Crystal	System	Theory	Remark	Result
regular Si-O bond near the interface of HfO2/nitrided SiO2 on Si(001)	1.4 Å into the amorphous SiO2 from interface 2, the first interface of SiO2 with HfO2, total charge 0, reaction: Si-O + H2O → Si-OH + H-O	DFT (r2SCAN)	one path at one site in one model; the reactants have a lower arrangement; only H's modes are counted, with one too many at the saddle; not checked against measurements	vibrational zero-point term in the forward activation barrier for ¹H 0.002 eV; zero-point vibrational energy (ZPVE) correction to the forward barrier height, deuterium case 0.002 eV; ZPE correction to the reverse activation energy (H) 0.032 eV; ZPE correction to the reverse activation energy (D) 0.023 eV; zero-point energy contribution to ΔE of reaction, with hydrogen -0.030 eV; reaction ZPE change, products minus reactants, with D -0.021 eV
oxygen vacancy (V_O) in the vicinity of the SiO2/GaN(1-100) interface	0.7 Å into the amorphous SiO2 from interface 1, total charge +2, reaction: H in the O vacancy + H on a nearby anion → the vacancy + H2	DFT (r2SCAN)	one path at one site in one model; the H2 is bound to the site; only H's modes are counted, with one too many at the saddle; not checked against measurements	vibrational zero-point term in the forward activation barrier for ¹H -0.015 eV; zero-point vibrational energy (ZPVE) correction to the forward barrier height, deuterium case -0.011 eV; ZPE correction to the reverse activation energy (H) 0.069 eV; ZPE correction to the reverse activation energy (D) 0.049 eV; zero-point energy contribution to ΔE of reaction, with hydrogen -0.084 eV; reaction ZPE change, products minus reactants, with D -0.060 eV
As dangling bond with one As, one Ga and one In back-bond near the Al2O3/As-terminated In0.5Ga0.5As(001) interface	1.3 Å into the In0.5Ga0.5As from interface 1, the upper As-terminated (001) face of In0.5Ga0.5As against Al2O3, total charge 0, reaction: As-H → bare As + H on a nearby anion	DFT (r2SCAN)	one path at one site in one model; the products have a lower arrangement; only H's modes are counted; not checked against measurements	vibrational zero-point term in the forward activation barrier for ¹H -0.067 eV; zero-point vibrational energy (ZPVE) correction to the forward barrier height, deuterium case -0.047 eV; ZPE correction to the reverse activation energy (H) -0.163 eV; ZPE correction to the reverse activation energy (D) -0.115 eV; zero-point energy contribution to ΔE of reaction, with hydrogen 0.095 eV; reaction ZPE change, products minus reactants, with D 0.068 eV
reaction RuCp2* → Ru(Cp)* + (Cp)* on Ru(0001) precovered with 10.1 O per nm²	1.59 nm² cell	rev-vdW-DF2	DFT didn't follow the whole path	zero-point energy correction to the forward activation energy -0.05 eV